Calculated properties

Within derived from HSE06, and from the study of self-trapping (r2SCAN+rVV10, with the carrier's self-interaction removed), with any spin-orbit correction, AgMg2AlSe4 in I-42m is found to have a calculated E_g (incl. any SOC shift) − STH level depth of 2.41 eV.